{"compound": "LaZnAuAg", "space_group": "R3m", "method": "r2SCAN+SOC", "formation energy [eV/atom]": -0.45}
{"compound": "Cd3Mg3S2Se4", "space_group": "P3m1", "method": "DFT-r2SCAN", "formation energy [eV/atom]": -1.14}